crystal & space group & case & method & remark & result \\
\hline
Ti(NMe2)4 adsorbed on Ge(100)-(2×1), with one Cl on each dimer atom & - & molecularly adsorbed at 0.78 per nm² & rev-vdW-DF2//r2SCAN+rVV10 & not checked against measurements; the gap nearly closes, so it's sensitive to the cell and method; at best metastable, as a reacted form is lower in r2SCAN+rVV10 & adsorption energy, negative when adsorption is favourable -0.59 eV \\
direct conversion of solid Mo2Cl10 into Mo2Cl10 vapor & - & molecular crystal, SG Pnma, 4 f.u./primitive cell & rev-vdW-DF2 & this method missed its lab check on differences between like compounds; probably too high, as the crystal has no thermal expansion or disorder; the crystal's vibrations may need more k-points; the crystal's electronic state is unsure & molar entropy of sublimation at T = 298 K and p = 1 bar 206 J/(mol K) \\
orthorhombic Hf0.5Zr0.5O2(100)/amorphous SiO2 stack & - & model's 20 O atoms bonded to two Zr and one Hf in the orthorhombic Hf0.5Zr0.5O2 in a stack & PBEsol on HSE06 geometries & atoms' shifts narrowly missed their lab check; one small model of the interface; the alloy is an ordered stand-in & mean initial-state O 1s binding-energy shift (relative to the mean line inside the orthorhombic Hf0.5Zr0.5O2) -0.14 eV; lowest initial-state O 1s binding-energy shift (relative to the mean line inside the orthorhombic Hf0.5Zr0.5O2) -0.30 eV; highest initial-state O 1s binding-energy shift (relative to the mean line inside the orthorhombic Hf0.5Zr0.5O2) 0.21 eV \\
β-gallium oxide & C2/m & S substitutional on O, charge 0, on the O site with 3 Ga at 1.84 to 1.94 Å, atom: O with 3 Ga at 1.85 to 1.95 Å, 2.8 Å from the defect & r2SCAN ΔSCF & such values missed their lab check & O 1s BE shift referenced to the same crystallographic site in the pristine host -0.18 eV; ΔE_B(O 1s) relative to the perfect-crystal O site average -0.40 eV; initial-state contribution to the O 1s core-level shift relative to the same site in the perfect crystal -0.14 eV; final-state term of the O 1s CLS (referenced to the equivalent site in the defect-free bulk) -0.04 eV \\